Simulation summary

crystal & symmetry & system & theory & remark & result \\
\hline
monoclinic HfO$_{2}$ & - & C–Y complex (CO–YHf), charge 0, spin 1/2, on the O site with 3 Hf at a mean 2.08 Å, about C1 symmetry, nucleus: O with 3 Hf at 2.04 to 2.13 Å, 2.71 Å from the atom with the most spin & DD-PBE0 on HSE06 geometries & - & a$_{iso}$(¹⁷O) -9.29 MHz; anisotropic ¹⁷O hyperfine coupling constant b (A∥ = a + 2b) -4.33 MHz; Voronoi atomic spin population ρ 0.033 electrons \\
the aqueous cleavage of the Ga-N bond of GaCl2(H2O)-NH2 (a cluster model of GaN) by HF & - & 3 further explicit waters, etchant at 1 mol/L, a path on which the metal first binds the new group & ωB97M-V/SMD//B3LYP-D4 & this method missed its lab check; includes the metal's uptake of water; the metal may hold too few waters & ΔE$_{elec}$ (separated reactants → INT, bond intact, new metal-bound group other than H2O) -69.9 kJ/mol; electronic energy of TS2 (Ga-N bond cleavage and H transfer) relative to the separated reactants -8.6 kJ/mol \\
O interstitial near the interface of SiO$_{2}$ on Si(001) at +1.5% biaxial strain & - & 5.1 Å into the amorphous SiO2 from interface 2, bonded to 1 O + 1 Si at charge 0, bonded to 2 Si at charge -2 & r²SCAN & one site in one model; the defect moves or rebonds away from this site; not converged with the cell's size; its depth differs with its charge; the same calculation in HSE06 missed its lab check & defect level (-1/-2) above E$_{V}$ of silicon 0.41 eV \\
Ta$_{2}$N & P$\bar{3}$1m & He in an interstitial position (He$_{\mathrm{i}}$), another low site, He next to 4 Ta and 3 N, 1.44 Å from the nearest ideal Ta site & PBEsol on rescaled r²SCAN geometries & not checked against measurements & ΔE without ZPE vs. the lowest-energy r2SCAN site (He next to 3 Ta and 3 N) 0.25 eV \\